Calculated properties

We ran DFT-r2SCAN on niobium dioxide (P21/c, No. 14) and found that its distance to the next valence band is 0.25 eV.